Task: estimate the LAK on r2SCAN geometries result for an O atom (bonded to 1 In and 2 Ga; 2.56 Å from the defect) at interstitial H (charge +1; as a hydroxyl; nearest metals Ga at 2.4 Å, Ga at 2.6 Å, In at 2.7 Å, In at 2.8 Å and In at 2.8 Å) in am-InGaZnO4 (remark: such values missed their lab check; a learned potential made the glass).
Answer: nuclear quadrupole coupling constant C_Q of ¹⁷O 5.40 MHz

Task: estimate the r2SCAN+rVV10 result for the reaction La-O-H* + HfCl4 → La-O-HfCl3* + HCl (next cycle's ligand exchange; following O-H* + LaCp3 → O-La(C5H5)2* + CpH and then O-La(C5H5)2* + H2O → O-La(C5H5)(OH)* + CpH and then O-La(C5H5)(OH)* + H2O → O-La(OH)2* + CpH; the grafted La is bonded to two O and two OH of the surface) on α-cristobalite SiO2(101) with 4.9 single silanols per nm² (1.63 nm² cell) (remark: other bonds change too; the reference surface relaxed to a lower form).
Answer: Hf–O distance for the bond formed in the reaction, in the product 1.82 Å

Task: estimate the DD-PBE0 on HSE06 geometries result for a defect pair of a substitutional B impurity and a substitutional Al impurity (B_Si–Al_Si) in diamond cubic elemental silicon (charge -1, spin 1/2, about C3v symmetry, nucleus: Al with 1 B at 2.28 Å and 3 Si at 2.46 Å, part of the defect, 2.28 Å from the atom with the most spin) (remark: probably depends on the cell's size).
Answer: e²qQ/h of ²⁷Al 2.16 MHz and N↑ − N↓ in the atom's Voronoi cell 0.078 electrons

Task: estimate the ωB97M-V//r2SCAN+rVV10 result for the reaction O-H* + Hf(MeCp)2Me(OMe) → O-Hf(MeCp)2Me* + MeOH (Hf(MeCp)2Me(OMe) = methoxo(methyl)bis(methylcyclopentadienyl)hafnium) at a full inhibitor layer of trimethoxy(propyl)silane (bound by Si(nPr)(OMe)3 + H* → SiC5H13O2* + CH4O; 2.5 per nm²), less one molecule per cell, on a-HfO2 (6.7 OH/nm²) (1.19 nm² cell) (remark: not checked against measurements; one patch of a glass that a learned potential made; the separated products may be too high).
Answer: reaction energy to the fully separated products, referenced to the separated reactants 0.91 eV